DFT results

crystal & symmetry & method & result \\
\hline
Ba8P5H & I-4 & r2SCAN+SOC & valence spin splitting 30 meV; valence spin splitting coefficient α 0.19 eV Å; conduction spin splitting 1 meV \\
Hg2Zn2O2(SeO4)2·H2O & Pbcm & r2SCAN+SOC & valence spin splitting 0.00 meV; valence spin splitting coefficient α 0.00 eV Å; conduction spin splitting 0.00 meV; conduction spin splitting coefficient α 0.00 eV Å \\
LaIrO$_{3}$ & Pnma, orthorhombic & r2SCAN+SOC & valence spin splitting 0.00 meV; valence spin splitting coefficient α 0.00 eV Å; conduction spin splitting 0.00 meV; conduction spin splitting coefficient α 0.00 eV Å \\
NaBeCl3 & P-1 & r2SCAN+SOC & valence spin splitting 0.00 meV; valence spin splitting coefficient α 0.00 eV Å; conduction spin splitting 0.00 meV; conduction spin splitting coefficient α 0.00 eV Å \\
SrMgB$_{2}$O$_{5}$ & P2$_{1}$/c, monoclinic & r2SCAN+SOC & valence spin splitting 0.00 meV; valence spin splitting coefficient α 0.00 eV Å; conduction spin splitting 0.00 meV; conduction spin splitting coefficient α 0.00 eV Å \\
NbOCl2 & C2/m & r2SCAN+SOC & valence spin splitting 0.00 meV; valence spin splitting coefficient α 0.00 eV Å; conduction spin splitting 0.00 meV; conduction spin splitting coefficient α 0.00 eV Å \\
KLiMoO$_{4}$ & Cc, monoclinic & r2SCAN+SOC & valence spin splitting 0.00 meV; conduction spin splitting 16 meV \\
BeAl2S4 & I-4 & r2SCAN+SOC & valence spin splitting 2 meV; conduction spin splitting 0.00 meV \\
Ba2ZnTeS5 & Cmc21 & r2SCAN+SOC & valence spin splitting 2 meV; conduction spin splitting 9 meV; conduction spin splitting coefficient α 0.09 eV Å \\
K$_{2}$ZnTiSe$_{4}$ & I-4, tetragonal & r2SCAN+SOC & valence spin splitting 9 meV; conduction spin splitting 0.00 meV \\
La$_{3}$Ga$_{5}$SiO$_{14}$ & P3, trigonal & r2SCAN+SOC & valence spin splitting 1 meV; conduction spin splitting 0.00 meV \\
Cs2CeIn2As4 & C2/m & r2SCAN+SOC & valence spin splitting 0.00 meV; valence spin splitting coefficient α 0.00 eV Å; conduction spin splitting 0.00 meV; conduction spin splitting coefficient α 0.00 eV Å \\